Simulation summary

crystal; space group; system; method; E_f [eV/atom]
Ni2Ta5Se12; C2/m; -; r²SCAN+rVV10; -0.83
Ca4TiN4; P-1, no. 2; -; HSE06; -1.17
TiTaFe3Si; P63mc, no. 186; -; r2SCAN; -0.42
ScFe4Si2; Pnnm, no. 58; NSP calculation; r2SCAN; -0.13